First-principles data

PBEsol predicts that ZrO2 (polar orthorhombic Pca2₁) doped with Ba on 6.25% of the cation sublattice and charge-balanced by vacancies on 3.12% of O sites (ε = -2% (biaxial), (111) film, Zr30Ba2O62 SQS supercell, uniform P reversal, oxygen moving across the cation planes via a Pbcm structure) (remark: the same calculation in r2SCAN+rVV10 missed its lab check; real films switch at far lower fields) has an intrinsic coercive field from the path's steepest slope (forward) of 13.6 MV/cm and an intrinsic coercive field from the path's steepest slope (backward) of 15.7 MV/cm.
LDA gives HfO2 (polar orthorhombic, No. 29) doped with Ba and Nb on 6.25% and 12.5% of the cation sites respectively (zero stress, single Hf26Nb4Ba2O64 SQS, homogeneous polarization switching via Pbcm, O ions crossing the cation planes) (remark: the same calculation in r2SCAN+rVV10 missed its lab check; real films switch at far lower fields) an intrinsic coercive field from the path's steepest slope (forward) of 15.6 MV/cm and an intrinsic coercive field from the path's steepest slope (backward) of 16.4 MV/cm.
LDA predicts that polar orthorhombic (Pca21) ZrO2 with Al on 3.12% of the cation sites and Cl on 1.56% of the anion sites (stress-free, one quasi-random Zr31AlO63Cl cell, uniform polarization reversal through the tetragonal structure) (remark: the same calculation in r2SCAN+rVV10 missed its lab check; real films switch at far lower fields) has an intrinsic coercive field from the path's steepest slope (forward) of 9.8 MV/cm and an intrinsic coercive field from the path's steepest slope (backward) of 7.7 MV/cm.
r2SCAN+rVV10 predicts that Y,F-codoped polar orthorhombic Hf0.5Zr0.5O2 (Pca2₁) with Y on 12.5% of cation sites and F on 6.25% of anion sites (unstressed, a single quasi-random Hf14Zr14Y4O60F4 supercell, uniform P reversal in which polar and spacer layers trade places) (remark: this method missed its lab check; real films switch at far lower fields) has an intrinsic coercive field from the path's steepest slope (forward) of 11.8 MV/cm and an intrinsic coercive field from the path's steepest slope (backward) of 4.7 MV/cm.
r2SCAN predicts that wurtzite-structure AlN containing 8.33 at.% magnesium and 8.33 at.% silicon relative to total cations (film orientation (0001), biaxial strain +3%, one Al40Mg4Si4N48 SQS, switching path: uniform, via layered hexagonal) (remark: the same calculation in r2SCAN+rVV10 missed its lab check; real films switch at far lower fields) has an intrinsic coercive field from the path's steepest slope (forward) of 25.2 MV/cm and an intrinsic coercive field from the path's steepest slope (backward) of 25.2 MV/cm.
PBEsol predicts that polar orthorhombic (Pca21) ZrO2 with La on 6.25% of the cation sites and H on 3.12% of the anion sites (stress-free, one quasi-random Zr30La2O62H2 cell, uniform polarization reversal with the polar and spacer layers swapping roles) (remark: the same calculation in r2SCAN+rVV10 missed its lab check; real films switch at far lower fields) has an intrinsic coercive field from the path's steepest slope (forward) of 9.3 MV/cm and an intrinsic coercive field from the path's steepest slope (backward) of 6.9 MV/cm.
LDA gives wurtzite Al0.75Sc0.25N carrying Hf on the cation sublattice at 2.08% site occupancy and C on the anion sublattice at 2.08% site occupancy (0 GPa, one Al35Sc12HfCN47 quasirandom supercell, spatially uniform +P to −P switching through P6_3/mmc) (remark: the same calculation in r2SCAN+rVV10 missed its lab check; real films switch at far lower fields) an intrinsic coercive field from the path's steepest slope (forward) of 11.2 MV/cm and an intrinsic coercive field from the path's steepest slope (backward) of 11.8 MV/cm.
r2SCAN+rVV10 gives polar orthorhombic Hf0.5Zr0.5O2 (space group Pca2₁) (ε = -1% (biaxial), (101) film, Hf16Zr16O64 SQS supercell, uniform P reversal along the tetragonal-mediated path) (remark: this method missed its lab check; real films switch at far lower fields) an intrinsic coercive field from the path's steepest slope (forward) of 15.0 MV/cm and an intrinsic coercive field from the path's steepest slope (backward) of 15.2 MV/cm.
r2SCAN+rVV10 gives ZrO2 (polar orthorhombic Pca2₁) doped with La on 6.25% of the cation sublattice and charge-balanced by vacancies on 1.56% of O sites (ε = 0% (biaxial), (111) film, Zr30La2O63 SQS supercell, uniform P reversal along the tetragonal-mediated path) (remark: this method missed its lab check; real films switch at far lower fields) an intrinsic coercive field from the path's steepest slope (forward) of 8.6 MV/cm and an intrinsic coercive field from the path's steepest slope (backward) of 3.2 MV/cm.
r2SCAN gives indium-doped wurtzite GaN (8.33% of cation sites) (film orientation (0001), biaxial strain +1%, one Ga44In4N48 SQS, switching path: uniform, via layered hexagonal) (remark: the same calculation in r2SCAN+rVV10 missed its lab check; real films switch at far lower fields) an intrinsic coercive field from the path's steepest slope (forward) of 41.6 MV/cm and an intrinsic coercive field from the path's steepest slope (backward) of 41.6 MV/cm.
r2SCAN+rVV10 predicts that Al,H-codoped polar orthorhombic Hf0.5Zr0.5O2 (Pca2₁) with Al on 3.12% of cation sites and H on 1.56% of anion sites (zero pressure, single Zr16Hf15AlO63H SQS realization, uniform (no nucleation or domain walls) switching through the tetragonal phase) (remark: this method missed its lab check; real films switch at far lower fields) has an intrinsic coercive field from the path's steepest slope (forward) of 13.7 MV/cm and an intrinsic coercive field from the path's steepest slope (backward) of 10.5 MV/cm.
r2SCAN+rVV10 predicts that beryllium-doped wurtzite ZnO (8.33% of cation sites) (film orientation (0001), biaxial strain -2%, one Zn44Be4O48 SQS, switching path: uniform, via layered hexagonal) (remark: this method missed its lab check; real films switch at far lower fields) has an intrinsic coercive field from the path's steepest slope (forward) of 41.2 MV/cm and an intrinsic coercive field from the path's steepest slope (backward) of 42.3 MV/cm.